First-principles data

formula	symmetry	system	theory	average DOS within approximately ±0.4 eV of the Fermi level [states/eV per atom]
Sc8Ru2Al	Cm	Zr substituting for Sc (5-fold site), 1 in 24	HISS	0.508